Q: What does HSE06 + SOC give for holes in PbSb2O6-type SrSb2O6 (space group P-31m) (remark: The holes are so heavy that they may hop rather than move in bands, which the calculation assumes)?
A: The thermopower at 300 K for a doping level of 1e+18 cm⁻³ is 793 uV/K, the thermopower at 300 K for a doping level of 1e+19 cm⁻³ is 595 uV/K, the thermopower at 300 K for a doping level of 1e+20 cm⁻³ is 397 uV/K and the thermopower at 300 K for a doping level of 1e+21 cm⁻³ is 205 uV/K.

Task: estimate the r²SCAN + SOC result for electrons in Ba4Hf3S10 (space group I4/mmm, tetragonal) (remark: The undoped crystal's own electrons and holes change the coefficient by 10 μV/K or more up to 10¹⁸ per cm³ at 900 K, and the second set's often at heavier doping and lower temperature too. Those values hang on the gap, and on giving electrons and holes the same relaxation time. r2SCAN usually makes a gap too narrow. HSE06 gives these bands a gap of 1.43 eV).
Answer: thermopower at 300 K for a doping level of 1e+18 cm⁻³ -431 uV/K, thermopower at 300 K for a doping level of 1e+19 cm⁻³ -236 uV/K and thermopower at 300 K for a doping level of 1e+20 cm⁻³ -65 uV/K

Task: estimate the HSE06 + SOC result for holes in wurtz-kesterite Li2ZnSnSe4.
Answer: thermopower at 300 K for a doping level of 1e+18 cm⁻³ 495 uV/K, thermopower at 300 K for a doping level of 1e+19 cm⁻³ 304 uV/K, thermopower at 300 K for a doping level of 1e+20 cm⁻³ 151 uV/K and thermopower at 300 K for a doping level of 1e+21 cm⁻³ 43 uV/K

Q: What does r²SCAN + SOC give for electrons in Ga2SnSe4 (space group Cccm)?
A: The thermopower at 300 K for a doping level of 1e+18 cm⁻³ is -498 uV/K, the thermopower at 300 K for a doping level of 1e+19 cm⁻³ is -307 uV/K, the thermopower at 300 K for a doping level of 1e+20 cm⁻³ is -146 uV/K and the thermopower at 300 K for a doping level of 1e+21 cm⁻³ is -46 uV/K.

Task: estimate the r²SCAN + SOC result for holes in LiSrN (space group P42/mmc, tetragonal) (remark: The undoped crystal's own electrons and holes change the coefficient by 10 μV/K or more up to 10¹⁸ per cm³ at 600 K and up to 10¹⁹ at 900 K, and the second set's often at heavier doping and lower temperature too. Those values, of which some even have their sign reversed, hang on the gap, and on giving electrons and holes the same relaxation time. r2SCAN usually makes a gap too narrow. HSE06 gives these bands a gap of 1.14 eV).
Answer: thermopower at 300 K for a doping level of 1e+18 cm⁻³ 572 uV/K, thermopower at 300 K for a doping level of 1e+19 cm⁻³ 374 uV/K, thermopower at 300 K for a doping level of 1e+20 cm⁻³ 187 uV/K and thermopower at 300 K for a doping level of 1e+21 cm⁻³ 56 uV/K

Task: estimate the r²SCAN + SOC result for electrons in TbCuPb (space group P63mc, hexagonal) (remark: The undoped crystal's own electrons and holes change the coefficient by 10 μV/K or more up to 10²¹ per cm³ at 300 K, up to 10²¹ at 600 K and up to 10²¹ at 900 K, and the second set's often at heavier doping and lower temperature too. Those values hang on the overlap, and on giving electrons and holes the same relaxation time. r2SCAN can close a real gap. In the DFT code and without spin-orbit coupling, HSE06 gives these bands no gap).
Answer: thermopower at 300 K for a doping level of 1e+18 cm⁻³ -16 uV/K, thermopower at 300 K for a doping level of 1e+19 cm⁻³ -16 uV/K, thermopower at 300 K for a doping level of 1e+20 cm⁻³ -16 uV/K and thermopower at 300 K for a doping level of 1e+21 cm⁻³ -16 uV/K

Task: estimate the r²SCAN + SOC result for holes in Zn2GeTe4 (space group I-42m, tetragonal) (remark: The undoped crystal's own electrons and holes change the coefficient by 10 μV/K or more up to 10¹⁸ per cm³ at 600 K and up to 10¹⁹ at 900 K, and the second set's often at heavier doping and lower temperature too. Those values hang on the gap, and on giving electrons and holes the same relaxation time. r2SCAN usually makes a gap too narrow. HSE06 gives these bands a gap of 0.88 eV).
Answer: thermopower at 300 K for a doping level of 1e+18 cm⁻³ 482 uV/K, thermopower at 300 K for a doping level of 1e+19 cm⁻³ 288 uV/K, thermopower at 300 K for a doping level of 1e+20 cm⁻³ 119 uV/K and thermopower at 300 K for a doping level of 1e+21 cm⁻³ 34 uV/K

Q: What does HSE06 + SOC give for holes in NbSbF10 (space group P-1, triclinic) (remark: The holes are so heavy that they may hop rather than move in bands, which the calculation assumes)?
A: The thermopower at 300 K for a doping level of 1e+18 cm⁻³ is 761 uV/K, the thermopower at 300 K for a doping level of 1e+19 cm⁻³ is 563 uV/K, the thermopower at 300 K for a doping level of 1e+20 cm⁻³ is 364 uV/K and the thermopower at 300 K for a doping level of 1e+21 cm⁻³ is 167 uV/K.

Q: What does r²SCAN + SOC give for holes in Pb3TiO5 (space group P21, monoclinic)?
A: The thermopower at 300 K for a doping level of 1e+18 cm⁻³ is 547 uV/K, the thermopower at 300 K for a doping level of 1e+19 cm⁻³ is 350 uV/K, the thermopower at 300 K for a doping level of 1e+20 cm⁻³ is 166 uV/K and the thermopower at 300 K for a doping level of 1e+21 cm⁻³ is 56 uV/K.

Q: What does r²SCAN + SOC give for holes in Cu2CdSnSe2S2 (space group C2, monoclinic) (remark: The undoped crystal's own electrons and holes change the coefficient by 10 μV/K or more up to 10¹⁹ per cm³ at 300 K, up to 10²⁰ at 600 K and up to 10²⁰ at 900 K, and the second set's often at heavier doping and lower temperature too. Those values, of which some even have their sign reversed, hang on the gap, and on giving electrons and holes the same relaxation time. r2SCAN usually makes a gap too narrow. HSE06 gives these bands a gap of 0.83 eV)?
A: The thermopower at 300 K for a doping level of 1e+18 cm⁻³ is 69 uV/K, the thermopower at 300 K for a doping level of 1e+19 cm⁻³ is 375 uV/K, the thermopower at 300 K for a doping level of 1e+20 cm⁻³ is 207 uV/K and the thermopower at 300 K for a doping level of 1e+21 cm⁻³ is 68 uV/K.

Task: estimate the HSE06 + SOC result for electrons in ZnGaAlTe2Se2 (space group P1, triclinic).
Answer: thermopower at 300 K for a doping level of 1e+18 cm⁻³ -406 uV/K, thermopower at 300 K for a doping level of 1e+19 cm⁻³ -218 uV/K, thermopower at 300 K for a doping level of 1e+20 cm⁻³ -101 uV/K and thermopower at 300 K for a doping level of 1e+21 cm⁻³ -35 uV/K

Task: estimate the r²SCAN + SOC result for electrons in ZnSiO3 (space group Ibam, orthorhombic).
Answer: thermopower at 300 K for a doping level of 1e+18 cm⁻³ -389 uV/K, thermopower at 300 K for a doping level of 1e+19 cm⁻³ -200 uV/K and thermopower at 300 K for a doping level of 1e+20 cm⁻³ -62 uV/K